DFT results

* cubic Li$_{6}$La$_{3}$Bi$_{3}$Te$_{4}$O$_{24}$ (space group #214): hybrid DFT (HSE06) computed least direct gap 4.72 eV
* CsCl-type NaF: hybrid DFT (HSE06) computed least direct gap 8.68 eV [experimental value: NaF (Fm-3m): band gap 11.5 eV (approximate value)]
* LiBiSe2 (space group P3m1): hybrid DFT (HSE06) computed least direct gap 2.03 eV
* orthorhombic InMoTe$_{2}$Br (space group #29): hybrid DFT (HSE06) computed least direct gap 1.55 eV, computed band gap with spin-orbit coupling 1.34 eV
* monoclinic K$_{8}$Pr$_{6}$Se$_{3}$S$_{12}$ (space group #3): hybrid DFT (HSE06) (remark: 4f levels left out) computed least direct gap 1.91 eV, computed band gap with spin-orbit coupling 1.64 eV
* orthorhombic PbLa$_{2}$O$_{5}$ (space group #62): hybrid DFT (HSE06) computed least direct gap 3.15 eV
* trigonal Ge$_{2}$TeO$_{6}$ (space group #162): hybrid DFT (HSE06) computed least direct gap 3.20 eV
* triclinic NH$_{4}$Al$_{6}$(C$_{3}$H$_{6}$ON$_{5}$)F$_{20}$·H$_{2}$O (space group #1): hybrid DFT (HSE06) computed least direct gap 5.83 eV